DFT results

GGA-PBEsol predicts that the antipolar Pbca phase of Hf0.5Zr0.5O2 with Mg substituted on 6.25% of the cation sites and 3.12% of the O sites vacant for charge compensation (+2% biaxial strain relative to the polar phase's (111) plane, lowest-energy orientation for this phase, one Hf15Zr15Mg2O62 SQS cell) (remark: not checked against measurements) has a shortest pseudocubic lattice parameter of 5.048 angstrom, a bpc (apc ≤ bpc ≤ cpc) of 5.123 angstrom and a largest pseudocubic lattice parameter of 5.244 angstrom.
r²SCAN predicts that antipolar orthorhombic (Pbca) HfO2 with S on 6.25% of the anion sites (fully relaxed Hf32O60S4 supercell) (remark: not checked against measurements) has a shortest pseudocubic lattice parameter of 5.056 angstrom, a bpc (apc ≤ bpc ≤ cpc) of 5.119 angstrom and a largest pseudocubic lattice parameter of 5.309 angstrom.